With HISS, we obtain for the orthorhombic Ti6CO2(001) surface (Pnnm) (4.4 Å thin film) a theoretical band gap of 0.0 eV.

With PBEsol+DMFT, we obtain for MnO (P-62m) a largest screened d-shell local moment in the paramagnetic phase of 4.817 Bohr magnetons and a largest instantaneous d-electron local moment of 4.836 Bohr magnetons.

With r2SCAN+D3(BJ), we obtain for the monoclinic CaSe2O5(001) surface (C2/c) (8.0 Å thin film) a theoretical band gap of 4.1 eV.

Calculations on the Ni_{Cu} defect (site 1 of 4) in trigonal Pd-Au-Cu-Sn compound PdAu2Cu4Sn5 (P3m1) (1 in every 12 substituted) with r2SCAN meta-GGA yield a unit-cell parameter a of 4.144 Å, a unit-cell edge length c of 15.51 Å, a mean dopant-site bond length (CN = 8) of 2.631 Å and a lattice volume change on a per-atom basis of -0.602 %.

With HSE06 hybrid DFT, we obtain for the neutral Vac_{Y} defect in cubic KYRuH6 (potassium yttrium ruthenium hydride) (F-43m) (72 atoms per supercell) a theoretical widest band gap in the vicinity of the Fermi level of 1.409 eV, a theoretical gap between the highest occupied and lowest unoccupied levels of 1.026 eV, a total spin moment per cell of 3 Bohr magnetons and a maximum local spin moment of 0.378 Bohr magnetons.

Calculations on orthorhombic Sr2LaF8 (strontium lanthanum fluoride) (Immm) with DFT (PBEsol) yield a min. optical phonon freq. at Γ (imag. as negative) of 57.01 cm^-1.

With r2SCAN+D3(BJ)-ATM, we obtain for the monoclinic In6P5As(100) surface (C2) (6.3 Å thin film) an electron affinity of 4.5 eV.

Calculations on a free-standing 2D crystal of rhombohedral SiBiTe3 (R-3) (layer count 3) with r2SCAN+D3(BJ) yield an ionization potential (IP) of 5.2 eV.

With r2SCAN meta-GGA, we obtain for tetragonal Ta2MoO6 (tantalum molybdenum oxide) (P4_2/mnm) a ΔE_f of -2.6 eV per atom.

With DFT (PBEsol), we obtain for orthorhombic Co-In-Sn-Pb compound Co4In3Sn4Pb (Amm2) a ΔE_f of 0.0 eV per atom.

Calculations on the In_{Ag} defect in hexagonal Sr-Mg-Ag compound SrMg9Ag2 (P6/mmm) (1 in every 12 substituted) with r2SCAN meta-GGA yield a D(E) averaged from about 0.4 eV below to about 0.4 eV above E_F of 0.367 states/eV per atom.

Calculations on monoclinic ordered BaCaZn0.25Cd0.75 (Cm) with vdW-DF-C09 (remark: doubtful: it includes the strain energy of another functional's geometry) yield a ΔE_f of -0.1 eV per atom.